formula & symmetry & case & theory & remark & number of unpaired spins in charge state +3 & number of unpaired spins in charge state +2 & number of unpaired spins in charge state +1 & local magnetic moment on the Ta atom in charge state +2, within its PAW sphere [μB] & local magnetic moment on the Ta atom in charge state +1, within its PAW sphere [μB] \\
\hline
ordered Mg$_{0.125}$Zn$_{0.875}$Se & F$\bar{4}$3m, cubic & Ta incorporated on the Mg sublattice, an ordered alloy & r²SCAN & the spin is unsure & 0.0 & 1 & 2 & 0.68 & 1.28 \\